First-principles data

[transition-state theory on optB88-vdW//r2SCAN+rVV10] a-SiO2 (4.1 OH/nm²), reaction O-H* + ZrCl4 → O-ZrCl3* + HCl, 1.45 nm² supercell, gas pressure 10 Pa (remark: r2SCAN+rVV10 missed its lab check on sticking probabilities; one patch of a glass that a learned potential made; the slab has a lower form): log10 of the net rate per site in s⁻¹ at 150 °C, ignoring competing reactions = 4.2, log10 of the net rate per site in s⁻¹ at 250 °C, ignoring competing reactions = 4.2, log10 of the net rate per site in s⁻¹ at 350 °C, ignoring competing reactions = 4.1, log10 of the net rate per site in s⁻¹ at 450 °C, ignoring competing reactions = 3.8
[transition-state theory on optB88-vdW//r2SCAN+rVV10] a-Si3N4 slab terminated by NH2 (4.3 nm⁻²) and NH (4.3 nm⁻²), reaction N-H* + MoF6 → N-MoF5* + HF, 1.16 nm² supercell, gas pressure 10 Pa (remark: r2SCAN+rVV10 missed its lab check on sticking probabilities; a lower path may exist; its edge-sharing tetrahedra may be unusually reactive; one patch of a glass that a learned potential made; the slab has a lower form): log10 of the net rate per site in s⁻¹ at 150 °C, ignoring competing reactions = 4.1, log10 of the net rate per site in s⁻¹ at 250 °C, ignoring competing reactions = 3.3, log10 of the net rate per site in s⁻¹ at 350 °C, ignoring competing reactions = 2.6, log10 of the net rate per site in s⁻¹ at 450 °C, ignoring competing reactions = 2.1
[transition-state theory on rev-vdW-DF2//r2SCAN+rVV10] bare W(110), reaction Ru(EtCp)2 → Ru(EtCp)* + EtCp* (Ru(EtCp)2 = bis(ethylcyclopentadienyl)ruthenium) at a full inhibitor layer of bis(dimethylamino)dimethylsilane (bound by SiMe2(NMe2)2 → SiC4H12N* + C2H6N*; 1.3 per nm²), 1.48 nm² cell, gas at 10 Pa (remark: not checked against measurements; from a constrained structure, not a true saddle; the inhibitors move aside, over an unknown barrier; with estimated vibrations): log10 of the net rate per site in s⁻¹ at 150 °C, ignoring competing reactions = -24.2, log10 of the net rate per site in s⁻¹ at 250 °C, ignoring competing reactions = -20.0, log10 of the net rate per site in s⁻¹ at 350 °C, ignoring competing reactions = -18.2
[transition-state theory on r2SCAN+rVV10] pristine Ru(0001), reaction HfCp2Me2 → Hf(C5H5)Me2* + C5H5* (HfCp2Me2 = bis(cyclopentadienyl)dimethylhafnium), 1.01 nm² supercell, gas pressure 10 Pa (remark: this method missed its lab check on sticking probabilities; a higher saddle may lie on the way; crowded by its periodic images): log10 of the net rate per site in s⁻¹ at 150 °C, ignoring competing reactions = 4.1, log10 of the net rate per site in s⁻¹ at 250 °C, ignoring competing reactions = 4.1, log10 of the net rate per site in s⁻¹ at 350 °C, ignoring competing reactions = 4.1, log10 of the net rate per site in s⁻¹ at 450 °C, ignoring competing reactions = 4.0
[transition-state theory on rev-vdW-DF2//r2SCAN+rVV10] amorphous Al2O3 with 7.2 OH per nm², reaction O-H* + MoF6 → O-MoF5* + HF at a full inhibitor layer of acetic acid (bound by AcOH + OH* → C2H3O2* + H2O; 5.4 per nm²), less one molecule per cell,, 1.11 nm² cell, gas at 10 Pa (remark: not checked against measurements; one patch of a glass that a learned potential made; the reference layer relaxed to a lower form; the slab has a lower form; with estimated vibrations): log10 of the net rate per site in s⁻¹ at 250 °C, ignoring competing reactions = -15.1, log10 of the net rate per site in s⁻¹ at 400 °C, ignoring competing reactions = -12.0, log10 of the net rate per site in s⁻¹ at 550 °C, ignoring competing reactions = -10.0